TaRh$_3$ (space group P6$_3$/mmc, no. 194), (0001) facet, film 4.4 angstroms in thickness by DFT (PBEsol) -> density of states within about 0.2 eV of the Fermi level 1.083 states/eV per atom
Sc$_3$Au$_2$CuZn$_3$ (space group P-62m, no. 189) by DFT (r2SCAN) -> density of states within about 0.2 eV of the Fermi level 0.582 states/eV per atom
Co$_3$AgCu$_2$ (space group P3m1, no. 156), (11-20) facet, film 7.7 angstroms in thickness by DFT (r2SCAN) -> density of states within about 0.2 eV of the Fermi level 0.544 states/eV per atom, spin polarisation near the Fermi level -40.82 %, largest spin moment on one atom 2.110 μB
BaAu$_4$As$_2$ (space group C2/m, no. 12), (100) facet, film 12.0 angstroms in thickness by r²SCAN+D3(BJ)-ATM+SOC -> density of states within about 0.2 eV of the Fermi level 0.185 states/eV per atom
Ta$_4$GeSi (space group P4/mcc, no. 124), (101) facet, film 7.9 angstroms in thickness by DFT (PBEsol) -> density of states within about 0.2 eV of the Fermi level 0.822 states/eV per atom
LaYInGa (space group P4mm, no. 99), (110) facet, film 7.8 angstroms in thickness by r²SCAN+SOC -> density of states within about 0.2 eV of the Fermi level 1.084 states/eV per atom
RhIn$_2$ (space group Fm-3m, no. 225), (111) facet, film 14.5 angstroms in thickness by DFT-LDA (remark: doubtful) -> density of states within about 0.2 eV of the Fermi level 0.606 states/eV per atom
VSn$_2$, thin (0001)-oriented layer, ~7 Å thick, outermost Sn replaced by Ge by HSE12s (remark: doubtful: the run may have ended in a false, metastable or unconverged electronic or spin state) -> density of states within about 0.2 eV of the Fermi level 0.389 states/eV per atom, spin polarisation near the Fermi level -11.59 %, largest spin moment on one atom 2.624 μB
RuIr$_2$Cu$_2$Al$_4$ (space group I-4m2, no. 119), (100) facet, film 8.1 angstroms in thickness by hybrid DFT (HSE06) -> density of states within about 0.2 eV of the Fermi level 0.342 states/eV per atom
Co2PtNi3 (space group R-3m), (0001) surface, 6.2 Å film by DFT (r2SCAN) -> density of states within about 0.2 eV of the Fermi level 0.885 states/eV per atom, largest spin moment on one atom 2.059 μB
Sc$_2$Au$_4$ZnGa (space group R-3m, no. 166), (11-20) facet, film 9.2 angstroms in thickness by DFT (r2SCAN) -> density of states within about 0.2 eV of the Fermi level 0.598 states/eV per atom
hcp ruthenium (space group P6$_3$/mmc, no. 194) by DFT (PBEsol) -> density of states within about 0.2 eV of the Fermi level 0.791 states/eV per atom, mean Fermi velocity 6.592 10⁵ m/s